First-principles data

- non-crystalline Al$_{2}$O$_{3}$ carrying 7.2 OH per nm² of surface, surface O atom (bonded to H and 2 Al; donating an H bond to O; 2.5 Å below the adsorbate-free surface's top heavy atom) beside intact adsorbed Al(NMe2)3, coverage 0.90 × 10¹⁴ cm⁻²: r2SCAN on r2SCAN+rVV10 geometries (remark: one small patch, and a learned potential made the glass; the surface is metastable, as it has a lower form; at best metastable, as a reacted form is lower; a bond of the surface opens) ground-state q$_{Bader}$(O) -1.57 e, q$_{Bader}$(O) with the core hole (hole charge included) -0.91 e
- Ru(0001), with a full layer of H in fcc hollows, O atom (bonded to N) of intact adsorbed NO, coverage 0.99 per nm²: r2SCAN on r2SCAN+rVV10 geometries (remark: a bond of the surface opens) ground-state q$_{Bader}$(O) -0.45 e, q$_{Bader}$(O) with the core hole (hole charge included) -0.45 e, gain in QTAIM electron population of the adsorbate due to the core hole (exaggerates the charge transfer) 0.94
- monoclinic HfO$_{2}$, fluorine interstitial defect, in the q = -1 charge state: r2SCAN meta-GGA q$_{Bader}$(O) for one atom 2.6 Å from the defect center -1.29 e, q$_{Bader}$(O) for one atom 2.8 Å from the defect center -1.35 e, q$_{Bader}$(Hf) for one atom 3.0 Å from the defect center 2.65 e, mean Bader charge per atom for 2 O atoms lying 3.1 Å from the defect center -1.35 e, q$_{Bader}$(Hf) for one atom 3.1 Å from the defect center 2.65 e, q$_{Bader}$(Hf) for one atom 3.3 Å from the defect center 2.63 e
- HfZrO4 in Pc, vacancy of Hf next to interstitial H, polar orthorhombic phase, Hf and Zr in alternate (001) planes, charge -3, atom: O with 2 Zr at 2.04 to 2.16 Å and 1 Hf at 2.07 Å, 2.4 Å from the defect: r2SCAN meta-GGA O Bader charge q (ground state) -1.30 e, change in O Bader charge relative to the perfect crystal 0.04 e
- hydroxylated anatase TiO2(001), with 4.7 terminal OH per nm², surface O atom (bonded to H and Ti, and to Zn of the adsorbate; donating an H bond to O; 0.1 Å below the adsorbate-free surface's top heavy atom) beside the adsorbed product of the step O-H* + ZnEt2 → O-ZnEt* + C2H6, coverage 0.78 per nm²: r2SCAN on r2SCAN+rVV10 geometries (remark: the real surface's full reconstruction is left out; the product may have lower forms) ground-state q$_{Bader}$(O) -1.26 e, q$_{Bader}$(O) with the core hole (hole charge included) -0.80 e
- non-crystalline InGaZnO$_{4}$ carrying 6.9 OH per nm² of surface, surface O atom (bonded to Ga, and to Si of the adsorbate; 0.1 Å above the adsorbate-free surface's top heavy atom) beside the adsorbed product of the step O-H* + SiH3(NiPr2) → O-SiH3* + HNiPr2, coverage 0.86 × 10¹⁴ cm⁻²: r2SCAN on r2SCAN+rVV10 geometries (remark: one small patch, and a learned potential made the glass; the surface is metastable, as it has a lower form; the product may have lower forms) ground-state q$_{Bader}$(O) -1.48 e, q$_{Bader}$(O) with the core hole (hole charge included) -0.83 e
- cuprite Cu$_{2}$O, hydrogen–hydrogen complex (H$_{\mathrm{i}}$–H$_{\mathrm{i}}$), charge 0, atom: O with 1 H at 0.98 Å and 2 Cu at 1.81 to 1.90 Å, 1.0 Å from the defect: r2SCAN meta-GGA O Bader charge q (ground state) -1.19 e, change in O Bader charge relative to the perfect crystal -0.09 e
- low-cristobalite SiO$_{2}$ (101) facet terminated by single silanols at 4.9/nm², O atom (in C6H18HfMgN3O; bonded to Hf and Mg; accepting an H bond from O) of the adsorbed product of the step Mg-O-H* + Hf(NMe2)4 → Mg-O-Hf(NMe2)3* + HNMe2 (earlier: MgCp2 binds at O-H and loses Cp as CpH, then H2O replaces the grafted group's Cp with OH, releasing CpH), coverage 0.61 × 10¹⁴ cm⁻²: r2SCAN on r2SCAN+rVV10 geometries (remark: the product may have lower forms) ground-state q$_{Bader}$(O) -1.32 e, q$_{Bader}$(O) with the core hole (hole charge included) -0.77 e, gain in QTAIM electron population of the adsorbate due to the core hole (exaggerates the charge transfer) 0.10
- OH-terminated 4H-SiC(0001) (one OH per surface Si atom), surface O atom (bonded to Si, and to Hf of the adsorbate; level with the adsorbate-free surface's top heavy atom) beside the adsorbed product of the step O-H* + HfCl4 → O-HfCl3* + HCl, coverage 1.02 × 10¹⁴ cm⁻²: r2SCAN on r2SCAN+rVV10 geometries (remark: an idealized termination; the product may have lower forms) ground-state q$_{Bader}$(O) -1.44 e, q$_{Bader}$(O) with the core hole (hole charge included) -0.85 e
- Cu in Fm$\bar{3}$m, oxygen interstitial at a coherent twin boundary (CTB) lying on (111): r2SCAN meta-GGA QTAIM charge of O at the energetically most favorable site in the fault -1.16 e, shortest interatomic distance from O at its lowest-energy position in the fault 1.954 Å, Bader charge of O far from the fault -1.17 e, distance between O and its closest neighboring atom, far from the fault 1.964 Å, relaxation volume at a bulk-like site far from the fault plane 11.6 Å3
- bare ($\bar{1}$11) surface of monoclinic ZrO$_{2}$, surface O atom (bonded to H and 2 Zr; 0.1 Å above the adsorbate-free surface's top heavy atom) beside reacted HCOOH (split into CHO2 (on Zr) and H (on O)), coverage 0.75 × 10¹⁴ cm⁻²: r2SCAN on r2SCAN+rVV10 geometries (remark: other products may be lower) ground-state q$_{Bader}$(O) -1.31 e, q$_{Bader}$(O) with the core hole (hole charge included) -0.82 e
- clean Ir(111) surface, O atom (in Cl3MoO; bonded to Mo, and to Ir of the surface) of reacted MoOCl4 (split into Cl3MoO (on Ir) and Cl (on Ir)), coverage 0.98 × 10¹⁴ cm⁻²: r2SCAN on r2SCAN+rVV10 geometries (remark: other products may be lower) ground-state q$_{Bader}$(O) -0.81 e, q$_{Bader}$(O) with the core hole (hole charge included) -0.62 e, gain in QTAIM electron population of the adsorbate due to the core hole (exaggerates the charge transfer) 0.91
- bare W(110), O atom (in C5O5W; bonded to C, and to W of the surface) of reacted W(CO)6 (split into C5O5W (on W) and CO (on W)), coverage 0.88 per nm²: r2SCAN on r2SCAN+rVV10 geometries (remark: other products may be lower) ground-state q$_{Bader}$(O) -1.13 e, q$_{Bader}$(O) with the core hole (hole charge included) -0.75 e, gain in QTAIM electron population of the adsorbate due to the core hole (exaggerates the charge transfer) 0.87
- Si$_{2}$N$_{2}$O in Cmc2$_{1}$, vacancy–fluorine complex (V$_{\mathrm{N}}$–F$_{\mathrm{O}}$), in the q = -2 charge state: r2SCAN meta-GGA q$_{Bader}$(O) for one atom 3.1 Å from the defect center -1.64 e, q$_{Bader}$(Si) for one atom 3.1 Å from the defect center 3.12 e, q$_{Bader}$(N) for one atom 3.3 Å from the defect center -2.32 e, q$_{Bader}$(Si) for one atom 3.3 Å from the defect center 3.12 e, q$_{Bader}$(N) for one atom 3.4 Å from the defect center -2.30 e, q$_{Bader}$(Si) for one atom 3.6 Å from the defect center 2.10 e
- amorphous Al2O3 between Mo(110) electrodes with 6.2 more O per nm², O atom (bonded to 1 Al at 1.81 Å and 2 Mo at 1.97 to 2.06 Å; 2.5 Å from the defect's centre; 1.3 Å outside the electrode's outer plane) at a Mo vacancy (0.3 Å outside the electrode's outer plane) in a stack: r2SCAN meta-GGA (remark: one small model of the interface; the stack has a lower, rebuilt form) q$_{Bader}$(O) in the ground state -1.32 e
- clean C54-TiSi$_{2}$(001) slab, O atom (bonded to H and C, and to Ti of the surface) of intact adsorbed iPrOH, coverage 0.64 × 10¹⁴ cm⁻²: r2SCAN on r2SCAN+rVV10 geometries (remark: the thin slab distorts; the surface is metastable, as it has a lower form) ground-state q$_{Bader}$(O) -1.30 e, q$_{Bader}$(O) with the core hole (hole charge included) -0.89 e, gain in QTAIM electron population of the adsorbate due to the core hole (exaggerates the charge transfer) 0.46